Computed values

Within DFT (PBEsol), orthorhombic Ag₂Ni₃Rh (Amm2) is found to have a density of states within about 0.2 eV of the Fermi level of 1.439 states/eV per atom, a spin polarisation near the Fermi level of -61.26 % and a largest spin moment on one atom of 0.629 μB. AuZn5 (Cmmm) was studied in OFR2, where its volume equals 14.4 Å³ per atom. Within CHGNet 0.3.0 (machine-learned potential), tetragonal Ni₉Co₂As (P4/mmm) (-0.8% biaxial strain in the (001) plane) is found to have an energy relative to the unstrained cell of 0.609 meV/atom and a mean in-plane stress, positive in tension of -1.151 GPa. Within mBEEF, LaMnPtGe2 (I-4m2) (-1% biaxial strain in the (001) plane) is found to have a magnetic moment of 0.00 μB per atom.